DFT results

The reaction In* + 3 F* + 3 H2O(g) → In vacancy + In(OH)3(g) + 3 HF(g) at a top In atom (originally bonded to 6 F) on InF3(01-12) (1.17 nm² slab cell) was studied in RPBE//r2SCAN+rVV10 (remark: r2SCAN+rVV10 missed its lab check on which materials etch), where its overall reaction energy per removed atom equals 4.23 eV.
Within rev-vdW-DF2, the band of the Ge-H stretch of GeH bonded to three Si (one mode per cell) at the reacting site before the step Si-H* + Hf(NEtMe)4 → Si-Hf(NEtMe)3* + HNEtMe on Si0.5Ge0.5(100)-(2×1) with the single dangling bond of every dimer atom passivated by H (1.2 nm² per periodic cell) (remark: one random arrangement of the alloy) is found to have a mean length of the bonds involved in the stretch of 1.554 Å.
Within r2SCAN, silicon carbide (SiC) in P63mc (wurtzite phase) is found to have a q_Bader(Si), 4-fold C-coordinated site of 2.77 e and a q_Bader(C), 4-fold Si-coordinated site of -2.77 e.
Within HSE06-D3(BJ)//r2SCAN+rVV10, the ligand transfer F* + AlCl(CH3)2 → Cl* + AlF(CH3)2, which hands Cl to a top Cd atom (originally bonded to 7 F) on CdF2(111) (1.50 nm² slab cell) (remark: r2SCAN+rVV10 missed its lab check on barriers; no saddle was found) is found to have an E_a from the adsorbed state of 1.00 eV.
H at the Σ9 (114)[1-10] symmetric tilt grain boundary in fcc Cu (interstitial, 3.69 solute atoms/nm²) was studied in r2SCAN + Landauer transport (remark: this method missed its lab check on pure metals' clean boundaries; a lower structure may exist; may not be converged), where its solute-induced increase in specific grain boundary resistance equals 0.101 fΩ m², its RA product equals 0.219 fΩ m², its mean electron reflection probability equals 19.9 % and its Landauer conductance per unit cross-sectional area equals 0.9073 ×10¹⁵ S/m².
An O atom (neighbours Ga at 1.82 Å (which has 4 O), Zn at 1.87 Å (4 O), Zn at 2.02 Å (4 O); 3.33 Å from the defect) at an O vacancy holding one H (charge -1; as H on metal; the missing O was bonded to 3 Ga; nearest metals Ga at 1.2 Å, Ga at 1.8 Å, Ga at 2.8 Å, Ga at 2.9 Å and Zn at 3.5 Å) in a-GaZnO (Ga:Zn = 2:1) was studied in r2SCAN ΔSCF (remark: not checked against measurements; a learned potential made the glass; metals trap two of the electrons; without the cell's charged background, about 0.2 eV higher per unit of positive charge), where its O 1s BE shift vs. mean O BE of the defect-free film equals -0.76 eV.
A Bi atom occupying a B lattice site in cubic boron arsenide was studied in DD-RSH-CAM (remark: a further charge may be stable), where its highest stable charge q equals 2 e and its lowest stable net charge equals 0.00 e.
A Ga atom occupying an Al lattice site neighboring an Al vacancy defect in wurtzite aluminum nitride in P63mc (total magnetic moment 2 μB for q = -1 and 1 μB for q = -2) was studied in HSE06 (remark: the carrier changes its orbital on the way; from an extrapolated curve; such barriers missed their lab check, and real ones can be far lower), where its E_b,p (classical, CC diagram, q = -2 before capture) equals 1.18 eV.
An O atom (bonded to 1 In and 2 Ga; 3.87 Å from the defect) at an O vacancy (charge +2; the missing O was bonded to 3 Ga; nearest metals Ga at 2.4 Å, Ga at 2.7 Å, Ga at 2.9 Å, Ga at 3.3 Å and Ga at 3.5 Å) in amorphous InGaZnO_x (In/Ga/Zn molar ratio 1/4/1) was studied in r2SCAN (remark: such values missed their lab check; a learned potential made the glass), where its ¹⁷O quadrupolar coupling constant C_Q equals 3.15 MHz and its quadrupolar asymmetry equals 0.71.
the reaction Hf(N(CH3)2)3Cp(NH)* → Hf(N(CH3)2)2Cp(NH)* + N(CH3)2* on Hf/N-terminated HfN(100) was studied in rev-vdW-DF2, where its d_TS(Hf-N), breaking bond equals 3.78 Å, its modulus of the imaginary harmonic frequency of the transition structure on a rigid slab equals 145 cm⁻¹, its Q_ads^TS (Bader, net) equals -1.60 e and its zero-point energy correction to the forward activation energy equals -0.05 eV.
Within r2SCAN+rVV10 on r2SCAN geometries, mode I cleavage on (0001) in zirconium (Zr) in P63/mmc (cleaved between atomic layers spaced 2.58 Å apart) (remark: not checked against measurements; r2SCAN probably overstates the clean faces' magnetism) is found to have a relaxed work of separation W_sep in the 1×1 surface cell (both surfaces combined) of 3.79 J/m2, an unrelaxed work of separation (both surfaces combined) of 3.90 J/m2 and an ideal cleavage strength (rigid separation, estimated at the opening where the r2SCAN stress peaks) of 19.2 GPa.
An O atom (bonded to 3 In and 1 Ga; 3.55 Å from the defect) at interstitial H (charge +1; as a hydroxyl; nearest metals Ga at 2.3 Å, Ga at 2.5 Å, Ga at 2.7 Å, In at 2.9 Å and In at 3.1 Å) in a-InGaO (In:Ga = 1:5) was studied in r2SCAN (remark: such values missed their lab check; a learned potential made the glass), where its ¹⁷O quadrupolar coupling constant C_Q equals 2.52 MHz and its quadrupolar asymmetry equals 0.60.
The band of the symmetric Si-C stretch of CH3 bonded to Si (one mode per cell) at the reacting site after the step O-H* + SiMe3(NMe2) → O-SiMe3* + HNMe2 on α-cristobalite SiO2(101) surface with 4.9 single silanol groups per nm² (1.6 nm² per periodic cell) was studied in PBEsol (remark: not checked against measurements; the product may have lower forms; less sure, as it couples to atoms that were held; rough, from few k-points), where its in-plane IR intensity per cell (x + y) equals 4.7 km/mol.
Within r2SCAN-D4/SMD//B3LYP-D4, the aqueous cleavage of the Si-H bond in SiH2(SiH3)-H (Si cluster model) by HF with H3O⁺ (3 extra explicit H2O, [preassociated etchant] = 1 M, direct route, no adduct) (remark: this method missed its lab check; the change with temperature is unreliable) is found to have a log10 k (Eyring, per bond, k in s⁻¹, 80 °C, 1 M preassociated etchant) of -1.6.
Within RPBE//r2SCAN+rVV10, the ligand transfer F* + Al(C2H5)3 → C2H5* + AlF(C2H5)2, which hands C2H5 to a top Al atom (originally bonded to 6 F) on 6-coordinate surface site on α-AlF3(01-12) (1.92 nm² slab cell) (remark: not checked against measurements; the product has a lower form) is found to have an energy of the separated products relative to the separated reactants of 1.23 eV and a reaction energy of the product desorption step of 0.67 eV.
A S substitutional in diamond (carbon) (total magnetic moment 0 μB for q = 0 and 1 μB for q = -1) was studied in HSE06 (remark: such values missed their lab check), where its photoluminescence linewidth at 0 K for recombination of a valence-band hole with the defect in charge state -1 equals 0.31 eV.